{"compound": "B on W's site in amorphous W4N", "system": "mean over sites", "method": "r²SCAN", "remark": "not checked against measurements; a learned potential made the glass", "ΔE_sub, reference: bulk B, bulk W [eV]": 0.72}
{"compound": "Hf1 O4 Zr1", "space_group": "Pc, no. 7", "system": "Si–Ta defect pair (Si_Hf–Ta_Hf), polar orthorhombic phase, Hf and Zr in alternate (001) planes, charge 0, spin 1/2, about C1 symmetry, nucleus: Ta with 7 O at 1.95 to 2.39 Å, part of the defect and with the most spin", "method": "HSE", "remark": "transition-metal guests' couplings missed their lab check; this charge is never the stable one; the orbital term is left out, and may be large; the isotropic part lacks core polarization; in a test radical the isotropic part was over 25% off the all-electron value", "A_dip(¹⁸¹Ta) (A∥ = A_iso + 2A_dip) [MHz]": -74.2}
{"compound": "α-Ti", "system": "diffusion of Ti-site Ta via Ti vacancies, path: the lowest for long-range travel", "method": "r²SCAN", "migration energy [eV]": 0.58}
{"compound": "diamond cubic Si", "system": "In–Ni defect pair (In_Si–Ni_i), charge 0, spin 1/2, about Cs symmetry, nucleus: Ni with 5 Si at 2.27 to 2.37 Å and 1 In at 2.53 Å, part of the defect and with the most spin", "method": "PBEsol on HSE06 geometries", "net unpaired spin inside the atomic Voronoi polyhedron [electrons]": 0.153}
{"compound": "HCl-dosed β-Si3N4(0001) (5.3 nm⁻² HCl on 6.0 nm⁻² NH2 and 6.0 nm⁻² NH)", "system": "one impact of a neutral 25 eV Ar atom, incident along the normal, on a line that passes 1.56 Å from Cl 2.5 Å above the top and 0.60 Å from H 0.7 Å above the top, slab at 0 K", "method": "r²SCAN", "remark": "not checked against measurements; a longer run might end differently; one trajectory, not a mean", "lasting change in total energy on going from the undisturbed target and free incident particle to the relaxed target plus any departed particles at rest [eV]": 0.43}
{"compound": "amorphous WO3 network", "system": "one N2 molecule, diffusion bottleneck in a single cell, its center 3.34 Å from the closest atom of the guest-free glass, closest contact d(N–O) = 3.12 Å", "method": "r²SCAN+rVV10", "remark": "not checked against measurements; a learned potential made the glass; its cells are open ones, with large voids; the gas only turns or shifts at the saddle; the barrier is only a lower bound for its path; a lower path may be missing", "overall permeation barrier along the optimal minimum-energy path (MEP) through the glass, referenced to the isolated gas species [eV]": -0.15, "activation energy for diffusion, from the most stable site to the top of the easiest path through the glass [eV]": 0.24, "zero-point energy correction to the permeation barrier [eV]": 0.01}
{"compound": "polar orthorhombic (Pca21) HfO2 with Gd on 12.5% of the cation sites and compensating vacancies on 3.12% of the O sites", "system": "(001) film at -2% biaxial strain, one quasi-random Hf28Gd4O62 cell, uniform polarization reversal through the tetragonal structure", "method": "r²SCAN", "remark": "the same calculation in r2SCAN+rVV10 missed its lab check; real films switch at far lower fields", "E_c,int from the path's maximum slope, forward direction [MV/cm]": 9.8, "intrinsic coercive field for backward switching, from the steepest slope of the energy path [MV/cm]": 3.3}
{"compound": "amorphous In-Ga oxide (In:Ga = 1:2)", "system": "In atom (with a share of the trapped electrons; neighbours O at 2.06, 2.28, 2.43 and 2.48 Å; nearest metal Ga at 2.70 Å; 1.53 Å from the defect) at an O vacancy (charge 0; the missing O was bonded to 1 In and 2 Ga; nearest metals Ga at 1.5 Å, In at 1.5 Å, Ga at 2.5 Å, Ga at 3.3 Å and In at 3.4 Å)", "method": "r²SCAN", "remark": "such values missed their lab check, which had only other elements; a learned potential made the glass", "C_Q (e²qQ/h) of ¹¹⁵In [MHz]": -383, "asymmetry η_Q of the quadrupole coupling tensor": 0.59}
{"compound": "α-cristobalite SiO2(101) with 4.9 single silanols per nm²", "system": "surface O atom (bonded to Si, and to Co of the adsorbate; 0.3 Å below the adsorbate-free surface's top heavy atom) beside the adsorbed product of the step O-Co(C5H5)* + HCOOH → O-Co(O2CH)* + CpH (earlier: CoCp2 binds at O-H and loses Cp as CpH), coverage 0.61 per nm²", "method": "r²SCAN on r²SCAN+rVV10 geometries", "remark": "the product may have lower forms", "Bader effective charge of oxygen in the ground state [e]": -1.45, "Bader atomic charge q(O) in the core-hole final state, hole charge counted [e]": -0.83}
{"compound": "SiHI2(ads) → SiI2(ads) + H(ads) on C54-TiSi2(131) (Si/Ti termination, a < b < c)", "method": "optB88-vdW//rev-vdW-DF2", "remark": "the same calculation in rev-vdW-DF2 missed its lab check; a lower path, on which other bonds change too, may exist", "E_a from the adsorbed reactant [eV]": 1.18}
{"compound": "an O vacancy near the interface of orthorhombic HfO2(100) on amorphous Al2O3", "system": "2.1 Å into the orthorhombic HfO2 from interface 2, at a site bonded to 3 Hf", "method": "HSE", "remark": "one site in one model", "total spin moment in charge state -2 [μ_B]": 0.00, "nearest Hf–Hf spacing across the vacancy for q = -2 [Å]": 3.10}
{"compound": "amorphous Si2N2O with 1.7 NH2, 3.4 OH and 3.4 NH per nm²", "system": "etch step (*N)(*O)2SiF + H2O(g) → (*O)2SiF(OH) + *NH (H2O breaking the Si-N back bond), at the Si that starts bonded to F at 1.59, O at 1.62, O at 1.62 and N at 1.70 Å, whose 1.70 Å bond breaks, 1.18 nm² cell", "method": "HSE06-D3(BJ)//r²SCAN+rVV10", "remark": "r2SCAN+rVV10 missed its lab check on barriers; a lower path may exist; its edge-sharing tetrahedra may be unusually reactive; one patch of a glass that a learned potential made; one site of one small amorphous model; the path runs on past a lower adduct; the surface is metastable, as it has a lower form", "E_act (adsorbed reactants → TS) [eV]": 1.70, "energy of the transition state with respect to the infinitely separated reactants [eV]": 0.89, "reverse activation barrier measured from an intermediate state [eV]": 1.20}
{"compound": "Al,Nb co-doped antipolar orthorhombic Pbca HfO2 with 6.25% Al and 6.25% Nb on the cation sites", "system": "epitaxial constraint: polar phase (001), biaxial strain -2%, orientation of lowest energy for this phase, 1 SQS, Hf28Al2Nb2O64", "method": "GGA-PBEsol", "remark": "not checked against measurements", "ΔE vs. polar Pca21 film [meV per formula unit]": -16.3}
{"compound": "the gas-phase oxidative addition Rh(acac)(cod) + CH3OH → RhH(CH3O)(acac)(cod)", "system": "acac: acetylacetonate, cod: 1,5-cyclooctadiene", "method": "r²SCAN-D4//ωB97X-D3(BJ)", "remark": "the same calculation in ωB97M-V missed its lab check on activation energies", "enthalpic barrier at 298 K from infinitely separated reactants along the singlet reaction path [kJ/mol]": 126.1}
{"compound": "Ce-doped antipolar orthorhombic Pbca Hf0.5Zr0.5O2 with 12.5% of the cation sites occupied by Ce", "system": "epitaxial constraint: polar phase (001), biaxial strain 0%, orientation of lowest energy for this phase, 1 SQS, Hf14Zr14Ce4O64", "method": "HSE06 on r²SCAN+rVV10 geometries", "remark": "not checked against measurements", "ΔE vs. polar Pca21 film [meV per formula unit]": 0.8}
{"compound": "clean Mo(110) surface", "system": "surface Mo atom (bonded to 10 Mo, and to S of the adsorbate; level with the adsorbate-free surface's top heavy atom) beside intact adsorbed SO2, adsorbate coverage of 0.89 per nm²", "method": "RPBE ΔSCF on r²SCAN+rVV10 geometries", "remark": "at best metastable, as a reacted form is lower", "E_B(Mo 3d5/2) (E_F = 0, calibrated to one experimental line) [eV]": 227.48, "Mo 3d5/2 binding energy shift relative to the substrate peak [eV]": -0.42}
{"compound": "interstitial O near the a-ZrO2/a-Al2O3 interface", "system": "layer: amorphous Al2O3, distance from interface 1: 0.9 Å, bonded atoms: 2 Al + 1 Zr (charge +2), 3 Al (charge -2)", "method": "HSE", "remark": "one site in one model; a metastable level; the defect moves or rebonds away from this site; not converged with the cell's size; this method missed its lab check; includes rebonding", "mass-weighted structural difference between the equilibrium geometries in charge states +2 and +1 [amu^½ Å]": 4.2}
{"compound": "an extra Ti atom in amorphous Al2O3", "system": "charge 0, mean over cells", "method": "r²SCAN", "remark": "not checked against measurements; a learned potential made the glass; charge or spin leaves the guest in some cells; a lower path may be missing", "barrier to diffuse 10 Å from its lowest-energy site [eV]": 2.95}
{"compound": "Li/P co-doped rocksalt AlN with 12.5% Li and 12.5% P on the cation sites", "system": "fully relaxed Al36Li6P6N48 supercell, one special quasi-random structure", "method": "HSE06 on r²SCAN+rVV10 geometries", "remark": "the same calculation in r2SCAN+rVV10 missed its lab check", "energy relative to the wurtzite-type (B4) structure [meV per formula unit]": 203.6}
{"compound": "adsorbed OH on Me-amd-precovered (2.5 nm⁻²) Rh(111)", "system": "1.57 nm² cell, Me-amd: N,N'-dimethylacetamidinate", "method": "optB88-vdW//rev-vdW-DF2", "remark": "the same calculation in rev-vdW-DF2 missed its lab check on clean surfaces", "formation energy referenced to gas-phase H2O and H2 [eV]": -0.13}
{"compound": "Cu grain-boundary diffusion in fcc Ir along the Σ5 (310)[001] symmetric tilt boundary", "method": "RPBE", "remark": "the same calculation in r2SCAN missed its lab check", "energy of substitutional Cu relative to the lowest-energy Cu configuration there [eV]": 0.00, "energy of the Cu_Ir–V_Ir pair relative to the most stable Cu state there [eV]": 1.23, "ΔE_int for Cu (interstitial or interstitialcy, relative to the most stable Cu state there) [eV]": 0.58}
{"compound": "InGaZnO4 (amorphous, low density, 5.24 g/cm³)", "system": "O atom (of those within 4 Å) whose 1s level changes most at an O vacancy holding one H (charge -1; with two electrons trapped on metals)", "method": "HSE06 ΔSCF on r²SCAN geometries", "remark": "not checked against measurements; a learned potential made the glass; without the cell's charged background, about 0.2 eV higher per unit of positive charge; some sites may ionize in a larger cell; some sites include a lasting rearrangement of the glass; most sites are probably less stable than at charge +1", "average O 1s chemical shift from the mean oxygen binding energy in the defect-free film (30 sites) [eV]": -0.24, "minimum ΔE_B(O 1s) over 30 sites, referenced to the mean for O in the defect-free film [eV]": -1.12, "shift in O 1s core-electron binding energy (ΔCEBE) from the O average of the film without defects, maximum of 30 sites [eV]": 0.82, "O 1s core-level binding energy shift relative to the O average in the defect-free film, averaged over the 3 sites bonded to 1 Ga and 2 Zn [eV]": 0.13, "O 1s core-level binding energy shift relative to the O average in the defect-free film, averaged over the 4 sites bonded to 2 In and 1 Ga [eV]": -0.11}
{"compound": "loss of H⁺ from the neutral complex [Ba(C4H4O6)(H2O)6] to give [Ba(C4H4O6)(OH)(H2O)5]⁻ in water", "system": "ligand, in any protonation state: L-tartrate", "method": "PBE0-D3(BJ)/SMD//B3LYP-D4 with no outer waters and a literature proton hydration energy", "remark": "the same calculation in ωB97M-V/SMD missed its lab check; the method's mean absolute error on like measurements is 4.1 log units", "pK_a at 25 °C": 17.8}
{"compound": "SiH4 adsorbed on a silicon-terminated NbSi2(10-12) slab precovered with 16.3 fluorine atoms per nm²", "system": "periodic surface cell of 1.53 square nanometres", "method": "r²SCAN+rVV10//rev-vdW-DF2", "remark": "the same calculation in rev-vdW-DF2 missed its lab check on clean surfaces; the surface itself rearranges; it may split as it lands; the layer has a lower arrangement that the search missed; may include a further rebuilding of the surface", "ΔE_ads (negative for stable adsorption) [eV]": -0.24}
{"compound": "hydroxylated m-HfO2(001) (7.6 μ-OH per nm²)", "system": "band of the bend of OH bonded to two Hf (the 3rd highest in wavenumber of 3 such; 3 modes per cell) at the reacting site before the step O-H* + MoO2Cl2 → O-MoO2Cl* + HCl, slab model with a cell area of 1.1 nm²", "method": "r²SCAN+rVV10", "remark": "such values missed their lab check in r2SCAN+rVV10; less sure, as it couples to atoms that were held", "lowest harmonic frequency in the band [1/cm]": 626, "max. harmonic freq. in the band [1/cm]": 645}
{"compound": "gas-phase dissociative ionization e⁻ + CoCp(PMe3) → CoCp⁺ + PMe3 + 2 e⁻", "method": "PBE0-D3(BJ)//ωB97X-D3(BJ)", "remark": "not checked against measurements", "thermochemical threshold E_th(0 K) [eV]": 8.66}
{"compound": "unpassivated germanium (100) in the p(2×2) tilted-dimer structure", "system": "surface Ge atom (bonded to H and 3 Ge; 0.4 Å below the adsorbate-free surface's top heavy atom) beside the adsorbed product of the step N2H4 → NHNH2* + H* (N2H4 dissociates at a bond to H), adsorbate coverage of 0.78 per nm²", "method": "r²SCAN ΔSCF on r²SCAN+rVV10 geometries", "remark": "a 3p hole stands in for the 3d one; the product may have lower forms", "Ge 3d5/2 BE (vs. E_vac of the adsorbate-free surface, one-point calibration to experiment) [eV]": 33.61, "Ge 3d5/2 binding energy shift relative to the substrate peak [eV]": -0.19, "initial-state Ge 3d5/2 chemical shift referenced to the substrate signal [eV]": -0.34, "relaxation contribution to the Ge 3d5/2 chemical shift with respect to the substrate peak [eV]": 0.15}
{"compound": "second transition state in the aqueous cleavage of the Si-Si bond of Si(OH)3-SiH2PH2 (a cluster model of phosphorus-doped silicon) by OH⁻", "system": "3 further explicit waters, etchant at 1 mol/L, associative path; at this point: Si-Si breaks", "method": "B3LYP-D4/C-PCM", "Si-Si bond distance (bond to the leaving group) [Å]": 2.931, "imaginary-mode frequency ν_i (magnitude) [1/cm]": 140}
{"compound": "gas-phase ion-pair formation e⁻ + PH2(NMe2) → PH2⁻ + NMe2⁺ (rearranged) + e⁻", "method": "r²SCAN-D4//ωB97X-D3(BJ)", "remark": "not checked against measurements", "thermochemical threshold E_th(0 K) [eV]": 7.34}
{"compound": "m-ZrO2", "system": "O-site N (N_O), at the O site with 3 Zr neighbors (average distance 2.09 Å), spin moment 0 μB in the +1 charge state and 1 μB in the 0 charge state", "method": "r²SCAN", "remark": "one charge is never the lowest (negative U); a lower electronic state was found; one vibration describes it poorly; from an extrapolated curve; such barriers missed their lab check, and real ones can be far lower", "classical thermal barrier for electron capture from the 1D configuration-coordinate model, starting charge state +1 [eV]": 0.05}
{"compound": "La segregant at the coincidence interface between Cu(111) and β-Si3N4(0001)", "system": "A = 0.50 nm² per solute, coincidence lattice of 9:1 surface meshes, azimuthal rotation 0°, Si3N4 strained by -0.3% and -0.3%", "method": "r²SCAN", "remark": "not checked against measurements; an idealized interface, with no sites tried inside the Si3N4", "min E_seg vs. substitutional solute in bulk Cu (E_seg < 0: segregation favored) [eV]": -3.28}
{"compound": "freestanding rutile-type TiO2 (P42/mnm) nanosheet with (001) faces and a thickness of 10 cation layers", "system": "(2×2) cell, 8 HF(ads)/84 Å² on each side", "method": "r²SCAN+rVV10", "remark": "not checked against measurements; sensitive to the arrangement of H", "average bond length d_avg in cation layer 1 counted from the side where the vacuum level is higher [Å]": 1.898, "average bond length d_avg in cation layer 2 counted from the side where the vacuum level is higher [Å]": 1.938, "average bond length d_avg in cation layer 3 counted from the side where the vacuum level is higher [Å]": 1.949, "average bond length d_avg in cation layer 4 counted from the side where the vacuum level is higher [Å]": 1.952, "average bond length d_avg in cation layer 5 counted from the side where the vacuum level is higher [Å]": 1.953, "average bond length d_avg in cation layer 6 counted from the side where the vacuum level is higher [Å]": 1.953}